Calculated properties

## hexagonal silver cobalt sulfide (AgCoS₂) (No. 194), constrained to the AgMnS₂ lattice
LDA results
theoretical electronic band gap: 0.00 eV

## CH7Al3O (P-1)
HSE06+D3(BJ) results
theoretical electronic band gap: 3.03 eV

## tetragonal CSe₂ (No. 136), starting from the P41212 structure
GW (G0W0 from r2SCAN) results
theoretical electronic band gap: 4.82 eV

## monoclinic manganese vanadium boride (MnV₅B₈) (No. 5), (100) plane strained biaxially by -0.5%
HSE06 results
theoretical electronic band gap: 0.00 eV

## rhombohedral Mg₄RhPd₂Ag intermetallic (No. 166), (112̄0) plane strained biaxially by +3%
LDA results
theoretical electronic band gap: 0.00 eV

## monoclinic barium strontium palladium telluride (Ba₃SrPd₄Te₄) (No. 5), (010) plane strained biaxially by +1.5%
revM11 results
theoretical electronic band gap: 4.78 eV

## orthorhombic Cs₄Cu₂PSb (No. 38)
r2SCAN results
theoretical electronic band gap: 1.28 eV

## rhombohedral scandium hafnium nitride (Sc₃Hf₂N₄) (No. 166), under uniaxial strain of +0.5% in the [0001] direction
HSE06 results
theoretical electronic band gap: 0.00 eV

## ZnAsP (C2), on the lattice of HgAsP
BEEF-vdW results
theoretical electronic band gap: 0.00 eV

## rhombohedral manganese tin selenide (Mn₄SnSe₈) (No. 166), ferromagnetic
HSE06 results
theoretical electronic band gap: 0.00 eV

## Ni2CuS6 (C2/m)
LDA results
theoretical electronic band gap: 0.00 eV

## triclinic C₁₀H₆F₆N₂O₂ (No. 2)
evGW0@PBEsol results
theoretical electronic band gap: 5.73 eV

## rhombohedral Ti₂Co₃Zn intermetallic (No. 166)
BEEF-vdW results
theoretical electronic band gap: 0.00 eV

## cubic Pt₇Cu intermetallic (No. 225), under 2.5 GPa pressure
HSE12 results
theoretical electronic band gap: 0.00 eV

## SrCaAl2O5 (Cm)
HSE06 results
theoretical electronic band gap: 4.92 eV

## trigonal Zr₂Sn₂S₇Se (No. 156)
HSE06+D3 results
theoretical electronic band gap: 1.48 eV

## tetragonal La₂AsPO₈ (No. 82)
PBEsol results
theoretical electronic band gap: 4.24 eV

## LaScAg2Cd2As4 (P3m1)
HSE06 results
theoretical electronic band gap: 0.99 eV

## tetragonal potassium aluminum telluride (KAlTe₂) (No. 84), +3% biaxial (001) strain at constant perpendicular cell length
M08-SO results
theoretical electronic band gap: 4.30 eV

## monoclinic C₂H₄N₂Te₂ (No. 14)
r2SCAN results
theoretical electronic band gap: 1.22 eV

## rhombohedral Rb₂GeSe₂O₈ (No. 166)
r2SCAN results
theoretical electronic band gap: 3.45 eV

## BaMgAg2Au3 (C2)
HSE06 results
theoretical electronic band gap: 0.00 eV

## CuTaF6 (P42/mcm)
DD-r2SCANH results
theoretical electronic band gap: 4.50 eV

## ilmenite CdSnO₃ (No. 148), under uniaxial strain of +2% in the [112̄0] direction
DD-RSH-CAM results
theoretical electronic band gap: 3.96 eV
experiment: unstrained CdSnO3 (ilmenite, R-3): band gap 3.07 eV

## orthorhombic SbInO₃ (No. 62)
HSE06 results
theoretical electronic band gap: 2.87 eV

## stannite Cu2ZnGeSe4 (I-42m), at 0.5 GPa
HSEsol results
theoretical electronic band gap: 0.78 eV
experiment: Cu2ZnGeSe4 (phase not stated) at ambient pressure: band gap 1.6 eV (direct)

## triclinic C₈H₆O₄ (No. 2), under 1 GPa pressure
r2SCAN+rVV10 results
theoretical electronic band gap: 2.75 eV

## monoclinic ordered Si₁.₅Ge₀.₅C₃ (No. 8)
GFN1-xTB (tight binding) results
theoretical electronic band gap: 1.07 eV

## BaMgAg2V2O8 (P-3), +1.6% uniaxial strain along [0001]
PBEsol results
theoretical electronic band gap: 2.75 eV

## rhombohedral Ta₃Nb₄C₂N₅ (No. 160), under 8 GPa pressure
TASK results
theoretical electronic band gap: 0.00 eV

## hexagonal calcium fluoride (CaF₂) (No. 194), under 12 GPa pressure
HSE06 results
theoretical electronic band gap: 8.83 eV
experiment: CaF2 (Fm-3m) at ambient pressure: band gap 12.0 eV (approximate value)

## cubic TiMnCoGa intermetallic (No. 216)
PBEsol+DMFT results
theoretical electronic band gap: 0.00 eV